the Σ51 (551)[1-10] symmetric tilt grain boundary in diamond-cubic Ge was studied in DFT-r2SCAN, where its shortest Ge-Ge distance equals 2.39 angstrom.